Simulation summary

Compound; Space group; Case; Method; Remark; Result
ordered Si1.5Ge0.5C; #44; -1% biaxial strain in the (001) plane; PET-OMat-S (machine-learned potential); -; "strain energy per atom 2.232 meV per atom; average in-plane stress (tensile positive) -2.651 GPa"
GaSrGeH; #156; +2% biaxial strain in the (10-10) plane; GGA-PBE; -; "strain energy per atom 3.893 meV per atom; average in-plane stress (tensile positive) 1.783 GPa"
V2Zr4HfN7; #8; +1% biaxial strain in the (001) plane; PET-MAD-S 1.6 (machine-learned potential); -; "strain energy per atom 3.091 meV per atom; average in-plane stress (tensile positive) 4.378 GPa"
ordered Hf0.5Zr0.5O2; #119; +3% shear strain between [110] and [001]; optB88-vdW; -; "strain energy per atom 0.868 meV per atom; shearing stress (τ) 0.651 GPa"
ZrSSe; #156; -1.2% uniaxial strain along [11-20]; GFN1-xTB (tight binding); doubtful: it relaxed to a cell whose proportions differ from the given one's by over 8%; "strain energy per atom 0.736 meV per atom; stress along the uniaxial loading direction (positive for tension) -0.859 GPa"
W4Ta; #12; +2.4% biaxial strain in the (001) plane; PET-OMat-S (machine-learned potential); -; "strain energy per atom 24.27 meV per atom; average in-plane stress (tensile positive) 9.885 GPa"
AlIn2N3; #36; +0.75% biaxial strain in the (100) plane; SevenNet-0 (machine-learned potential); -; "strain energy per atom 1.416 meV per atom; average in-plane stress (tensile positive) 2.115 GPa"
calcite-type GaBO3; -; +1% biaxial strain in the (0001) plane; GGA-PBEsol; -; "strain energy per atom 2.460 meV per atom; average in-plane stress (tensile positive) 4.887 GPa"
Fe5Mn3; #35; +4.5% shear strain between [100] and [001]; MACE-MPA-0 (machine-learned potential); -; "strain energy per atom 9.068 meV per atom; shearing stress (τ) 5.796 GPa"
PdSeO4; C2/c; +3.6% shear strain between [100] and [010]; PET-OMat-S (machine-learned potential); -; "strain energy per atom 1.490 meV per atom; shearing stress (τ) 0.765 GPa"
HgCdSTe; #160; +2.25% shear strain between [1-100] and [0001]; Stillinger-Weber (force field); -; "strain energy per atom 0.901 meV per atom; shearing stress (τ) 0.439 GPa"
MoTiN2; #194; +2% biaxial strain in the (0001) plane; MACE-MPA-0 (machine-learned potential); -; "strain energy per atom 16.88 meV per atom; average in-plane stress (tensile positive) 13.02 GPa"
ordered Ga0.5Al0.5N; #156; -1% biaxial strain in the (0001) plane; r²SCAN; -; "strain energy per atom 3.374 meV per atom; average in-plane stress (tensile positive) -4.881 GPa"
rhombohedral TiBaO3; #160; -4.5% uniaxial strain along [0001]; rigid-ion Morse (force field); doubtful; "strain energy per atom 26.49 meV per atom; stress along the uniaxial loading direction (positive for tension) -14.78 GPa"
β-cristobalite SiO2; #122; +0.5% biaxial strain in the (001) plane; non-SCC DFTB (tight binding); -; "strain energy per atom 0.086 meV per atom; average in-plane stress (tensile positive) 0.196 GPa"
ZnMgBa4As4; #23; -2.25% biaxial strain in the (001) plane; PET-OMat-S (machine-learned potential); -; "strain energy per atom 7.630 meV per atom; average in-plane stress (tensile positive) -1.763 GPa"
Ba2ZrTiO6; Amm2; +3% biaxial strain in the (001) plane; rigid-ion Morse (force field); doubtful; "strain energy per atom 24.27 meV per atom; average in-plane stress (tensile positive) 8.959 GPa"
Ge3Si8C; Cm; -4.5% uniaxial strain along [100]; GFN1-xTB (tight binding); -; "strain energy per atom 7.271 meV per atom; stress along the uniaxial loading direction (positive for tension) -2.311 GPa"
TaSiC2; Pm; +1% biaxial strain in the (001) plane; MACE-MPA-0 (machine-learned potential); -; "strain energy per atom 2.196 meV per atom; average in-plane stress (tensile positive) 2.825 GPa"
TiSTe; -; nanosheet, +2% uniaxial strain along a shortest lattice vector; r2SCAN+SOC; -; "strain energy per atom 2.700 meV per atom; σ_2D (uniaxial, tensile positive) 1.183 N/m"
AuSrAs; #194; +3% biaxial strain in the (10-10) plane, other dimensions held; vdW-DF-C09; -; "strain energy per atom 17.77 meV per atom; average in-plane stress (tensile positive) 3.613 GPa"
TaTiSiGe; #25; +1.6% biaxial strain in the (010) plane; PET-OMAD-S (machine-learned potential); -; "strain energy per atom 4.102 meV per atom; average in-plane stress (tensile positive) 2.680 GPa"
Cd6SeSTe4; #143; +2.4% uniaxial strain along [1-100]; Stillinger-Weber (force field); -; "strain energy per atom 3.430 meV per atom; stress along the uniaxial loading direction (positive for tension) 1.469 GPa"
GeSi3; P3m1; -2% biaxial strain in the (10-10) plane; GGA-PBE; -; "strain energy per atom 10.62 meV per atom; average in-plane stress (tensile positive) -4.112 GPa"